DFT results

Q: What does r2SCAN+rVV10 give for BaSn3O4 (space group P-62c)?
A: The elongation of the Wulff polyhedron is 1.496, the degree of flatness of the equilibrium particle shape is 1, the area fraction of the dominant facet family in the Wulff shape is 54 %, the area-averaged γ of the equilibrium crystal shape (ECS) is 0.64 J/m^2, the energy of formation for a particle 5 nanometres in size is -1.816 eV atom⁻¹ and the equilibrium morphology sphericity is 0.90.